(101) surface of α-cristobalite SiO2 with 4.9 Q³ silanols/nm², band of the rock of CH3 bonded to N (the 2nd highest in wavenumber of 3 such; one mode per cell) at the reacting site after the step O-Hf(C5H5)(NMe2)2* → O-HfH(C5H5)(NMe2)* + MeN=CH2 (earlier: HfCp(NMe2)3 binds at O-H and loses NMe2 as HNMe2), in-plane cell area of 1.6 nm² by rev-vdW-DF2 (remark: such values missed their lab check in r2SCAN+rVV10; the product may have lower forms) -> ν̃_harm 1112 1/cm